Calculated properties

Calculations on polar orthorhombic Hf<sub>0.5</sub>Zr<sub>0.5</sub>O<sub>2</sub> (space group Pca2_1) with 6.25% of the cations replaced by Ga and 3.12% of the anions replaced by F (stress-free, one Hf<sub>15</sub>Zr<sub>15</sub>Ga<sub>2</sub>O<sub>62</sub>F<sub>2</sub> SQS, most favourable unconstrained ferroelectric reversal path identified in a cell of 32 f.u.) with HSE06 on r²SCAN+rVV10 geometries yield a theoretical band gap (at the transition state) of 5.80 eV.